Crystal	System	Functional	Remark	Result
TaCp(CO)3 adsorbed on Al-terminated Al3Ta(110)	-	RPBE//rev-vdW-DF2	the same calculation in rev-vdW-DF2 missed its lab check	formation energy ΔEf with respect to solid tantalum and gaseous CH4, H2O and H2 11.76 eV
NH2- and NH-covered beta-phase Si3N4(0001) (6.0 and 6.0 per nm², respectively)	surface N atom (bonded to 2 H and Si, and to C of the adsorbate; donating 2 H bonds to N; 0.1 Å below the adsorbate-free surface's top heavy atom) beside intact adsorbed hexafluoroacetylacetone (enol), adsorbed at an areal density of 0.67/nm²	r2SCAN+rVV10	at best metastable, as a reacted form is lower	smallest bond length d(N–H) 1.03 Å; longest N–H bond 1.04 Å; bond length d(N-Si) 1.84 Å; d(N–C_ads) 1.55 Å; H···N length of the shortest donated hydrogen bond 1.85 Å